Calculated properties

Compound; Symmetry; System; Method; Remark; Result
diamond-cubic Ge; -; sulfur-vacancy complex, at the measured lattice, charge +1, spin 1/2, about Cs symmetry, nucleus: S with 3 Ge at 2.41 Å, part of the defect, 3.95 Å from the atom with the most spin; HSE; "probably depends on the cell's size; sensitive to the k-mesh"; "C_Q(³³S) 22.2 MHz; quadrupole asymmetry parameter 0.01; atomic spin population (Voronoi partitioning) 0.005 electrons; PAW-sphere p spin population of the atom 0.001 electrons"
alpha-GaN; -; complex formed by a gallium vacancy and sulfur replacing nitrogen, charge 0, spin 1, about C1 symmetry, nucleus: S with 3 Ga at 2.25 to 2.29 Å, part of the defect, 3.07 Å from the atom with the most spin; DD-PBE0 on HSE06 geometries; -; "C_Q(³³S) 4.18 MHz; atomic spin population (Voronoi partitioning) 0.058 electrons"
monoclinic HfO2; P21/c, #14; complex formed by tungsten replacing hafnium and sulfur replacing oxygen, charge 0, spin 1, on the O site with 3 Hf at a mean 2.08 Å, about C1 symmetry, nucleus: S with 1 W at 2.28 Å and 2 Hf at 2.39 to 2.53 Å, part of the defect, 2.28 Å from the atom with the most spin; DD-PBE0 on HSE06 geometries; -; "C_Q(³³S) 8.02 MHz; atomic spin population (Voronoi partitioning) 0.059 electrons"
4H-SiC; P63mc, #186; complex formed by sulfur replacing carbon and nitrogen replacing carbon, 4H polytype, charge 0, spin 1/2, on the hexagonal site of C and the quasi-cubic site of C, about Cs symmetry, nucleus: S with 4 Si at 2.15 to 2.46 Å, part of the defect, 2.33 Å from the atom with the most spin; r2SCAN on HSE06 geometries; probably depends on the cell's size; "C_Q(³³S) 7.40 MHz; atomic spin population (Voronoi partitioning) 0.020 electrons"
wurtzite AlN; P63mc, #186; complex formed by sulfur replacing nitrogen and lithium replacing aluminum, charge +1, spin 1, about Cs symmetry, nucleus: S with 3 Al at 2.22 to 2.25 Å and 1 Li at 2.27 Å, part of the defect, 3.03 Å from the atom with the most spin; DD-PBE0 on HSE06 geometries; the sign means little, as η is near 1; C_Q(³³S) -3.75 MHz